Calculations on Na2YScTe4 (P2/m, No. 10) with GGA-PBEsol yield a formation energy per atom of -1.24 eV per atom.